DFT results

With SevenNet-l3i5 (machine-learned potential), we obtain for zinc blende AlAs (+1.5% uniaxial strain along [110]) an elastic strain energy of 1.377 meV/atom and a longitudinal stress in uniaxial tension (+) or compression (−) of 1.251 GPa.